DFT results

Task: estimate the r²SCAN result for Sr8RhAu2 (C2/m, #12).
Answer: DOS near EF (about ±0.4 eV) 0.665 states/eV per atom

Task: estimate the HSE12s result for Y2Ni4Ge3Si (P-4m2).
Answer: DOS near EF (about ±0.4 eV) 0.387 states/eV per atom

Q: What does r²SCAN give for a neutral Rh-on-Mg antisite in Mg3Y3RhCuZn (P3) (27-atom cell)?
A: The DOS near EF (about ±0.4 eV) is 0.707 states/eV per atom.

Q: What does MGGAC give for A15 Nb3Si (Pm-3n)?
A: The DOS near EF (about ±0.4 eV) is 1.045 states/eV per atom.

Task: estimate the PBEsol result for cobalt replacing copper (site 1 of 4) in Mg3ZrCu8 (P3m1, #156) (1-in-24 replacement).
Answer: DOS near EF (about ±0.4 eV) 0.506 states/eV per atom, electron spin polarization in an energy window around EF -10.46 %, net spin magnetic moment per cell 1.341 Bohr magnetons and maximum spin magnetic moment on a single atom 1.099 Bohr magnetons

Task: estimate the PBEsol result for kotulskite (palladium monotelluride) (P6_3/mmc, #194).
Answer: DOS near EF (about ±0.4 eV) 0.509 states/eV per atom

Q: What does MS-PBEl give for gold replacing palladium in Ta3Pd (Pm-3n, #223) (1-in-8 replacement)?
A: The DOS near EF (about ±0.4 eV) is 1.009 states/eV per atom.

Q: What does HSE06 give for Ag2AlTe3 (Cc, #9)?
A: The DOS near EF (about ±0.4 eV) is 0.403 states/eV per atom.

Q: What does r²SCAN-L give for CrTi2NbN4 (P2/m, #10)?
A: The DOS near EF (about ±0.4 eV) is 0.518 states/eV per atom, the electron spin polarization in an energy window around EF is 10.59 % and the maximum spin magnetic moment on a single atom is 2.321 Bohr magnetons.

Q: What does r²SCAN give for Hf3Si2 (P4/mbm, #127)?
A: The DOS near EF (about ±0.4 eV) is 0.617 states/eV per atom.

Task: estimate the r²SCAN result for a neutral missing scandium atom (site 1 of 3) in Mg4Sc5Au (P4/mmm, #123) (periodic cell with 40 atoms).
Answer: DOS near EF (about ±0.4 eV) 0.942 states/eV per atom

Task: estimate the HISS result for LaFeAl4 (Pmma, #51).
Answer: DOS near EF (about ±0.4 eV) 0.396 states/eV per atom

Q: What does LDA give for P substituting for S in Y6ZnTe3S2 (C2/m) (1 in 6)?
A: The DOS near EF (about ±0.4 eV) is 0.443 states/eV per atom.

Task: estimate the r²SCAN+D3(BJ)-ATM+SOC result for Sc2C (P-3m1).
Answer: DOS near EF (about ±0.4 eV) 0.724 states/eV per atom

Task: estimate the PBEsol result for a neutral zinc antisite on the silver site in Sc4AgCu2Zn (R-3m, #166) (periodic cell with 32 atoms).
Answer: DOS near EF (about ±0.4 eV) 0.888 states/eV per atom

Task: estimate the HISS result for Ni6CuAl5 (Immm, #71).
Answer: DOS near EF (about ±0.4 eV) 0.317 states/eV per atom

Task: estimate the LDA result for hafnium replacing zirconium in Zr4RhCo (I422, #97) (1-in-16 replacement).
Answer: DOS near EF (about ±0.4 eV) 1.210 states/eV per atom

Task: estimate the LDA result for a neutral Mg vacancy in Ca5MgGa2 (Fmmm) (32-atom cell).
Answer: DOS near EF (about ±0.4 eV) 0.933 states/eV per atom

Task: estimate the r²SCAN result for Cd substituting for Mg in CaMg2Y3 (P4/mmm) (1 in 8).
Answer: DOS near EF (about ±0.4 eV) 1.068 states/eV per atom

Q: What does HSE06 give for Pd2AgZn (P4/mmm, #123)?
A: The DOS near EF (about ±0.4 eV) is 0.194 states/eV per atom, the Voigt–Reuss–Hill shear modulus is 45.10 GPa, the VRH Young's modulus is 121.2 GPa, the elastic modulus C11 is 178.3 GPa, the elastic modulus C12 is 90.11 GPa and the elastic modulus C13 is 119.0 GPa.

Q: What does HISS give for rhenium replacing molybdenum in TaMoNiAl (F-43m, #216) (12.5% Re substitution)?
A: The DOS near EF (about ±0.4 eV) is 0.216 states/eV per atom.

Task: estimate the r²SCAN+SOC result for a neutral H interstitial in Mg14ZnGa (P-6m2) (48-atom cell).
Answer: DOS near EF (about ±0.4 eV) 0.337 states/eV per atom

Q: What does r²SCAN give for tantalum replacing vanadium in HfTiV2Ge2 (I4mm, #107) (1-in-10 replacement)?
A: The DOS near EF (about ±0.4 eV) is 0.546 states/eV per atom.

Task: estimate the r²SCAN result for Hf2TaTe6 (C2/m, #12).
Answer: DOS near EF (about ±0.4 eV) 0.418 states/eV per atom